Computed values

* tetragonal Cs1 Li1 O1 (P4/nmm): r2SCAN+rVV10 average volume per atom 17.5 Å³/atom
* AgTe3I (Pmna): HSE06 calculated energy band gap 1.56 eV
* orthorhombic Br3 Li1 Sr1 (Pnma): r2SCAN+rVV10 net spin moment 0.00 Bohr magnetons per atom
* SrAl2GeO6 (P-1): NEVPT2 position of the Cr³⁺ ⁴T_2 absorption band 1.87 eV, Cr³⁺ ⁴T1(F) band energy 2.93 eV